Computed values

ordered AlSb₀.₁₂₅As₀.₈₇₅ [F-43m], Zn interstitial (Znᵢ), an ordered alloy; r2SCAN meta-GGA (remark: a lower state may be missing); unpaired-spin count for q = +2 0.0; unpaired-spin count for q = +1 1; unpaired-spin count for q = 0 0.0
ordered Hf₀.₅Zr₀.₅O₂ [P-1], Pd interstitial (Pdᵢ), an ordered alloy; r2SCAN meta-GGA (remark: the spin is unsure; a lower state may be missing); unpaired-spin count for q = +3 1; unpaired-spin count for q = +2 0.0; unpaired-spin count for q = +1 1; unpaired-spin count for q = 0 0.0; unpaired-spin count for q = -2 0.0; unpaired-spin count for q = -3 1
tetraboron carbide (B₄C) [Cm], Pd interstitial (Pdᵢ); r2SCAN meta-GGA (remark: the spin is unsure; a lower state may be missing); unpaired-spin count for q = +2 0.0; unpaired-spin count for q = +1 1; unpaired-spin count for q = 0 0.0; unpaired-spin count for q = -2 0.0; on-site magnetic moment of Pd in the +1 charge state, integrated over the PAW sphere 0.29 μ_B
α-gallia, Li substituting for Ga (LiGa); r2SCAN meta-GGA (remark: the spin is unsure); unpaired-spin count for q = +2 2; unpaired-spin count for q = 0 0.0; unpaired-spin count for q = -1 1; unpaired-spin count for q = -2 0.0; on-site magnetic moment of Li in the +2 charge state, integrated over the PAW sphere 0.01 μ_B
BiSbTe₃ [P2/m], Co substituting for Sb (CoSb), an ordered alloy; r2SCAN+rVV10; unpaired-spin count for q = -2 2; on-site magnetic moment of Co in the -2 charge state, integrated over the PAW sphere 1.85 μ_B
C-type yttrium(III) oxide, Sr substituting for Y (SrY), on the 8a site with 6 O neighbours at a mean 2.28 Å; r2SCAN meta-GGA; unpaired-spin count for q = +1 0.0
IGZO (ZnInGaO₄) [R3m], Co substituting for In (CoIn); r2SCAN meta-GGA; unpaired-spin count for q = +1 1; unpaired-spin count for q = 0 0.0; unpaired-spin count for q = -1 3; on-site magnetic moment of Co in the +1 charge state, integrated over the PAW sphere 1.04 μ_B; on-site magnetic moment of Co in the -1 charge state, integrated over the PAW sphere 2.70 μ_B
cuprite (dicopper oxide), Pd interstitial (Pdᵢ); r2SCAN meta-GGA (remark: the spin is unsure; a lower state may be missing); unpaired-spin count for q = 0 0.0; unpaired-spin count for q = -1 1; on-site magnetic moment of Pd in the -1 charge state, integrated over the PAW sphere 0.07 μ_B